| Compound | Symmetry | Method | Excess of the least direct gap over the band gap by DD-r2SCANH [eV] |
|---|---|---|---|
| barium aluminum telluride BaAl4Te7 | Pmn21 | DD-r2SCANH with spin-orbit coupling | 0.00 |
| sodium lanthanum mercury fluoride NaLaHgF6 | P3 | DD-r2SCANH with spin-orbit coupling | 0.18 |
| cesium ytterbium chloride Cs2YbCl4 | I4/mmm | DD-r2SCANH with spin-orbit coupling | 0.00 |
| lutetium hafnium tantalum oxide LuHf2TaO8 | C2 | DD-r2SCANH with spin-orbit coupling | 0.20 |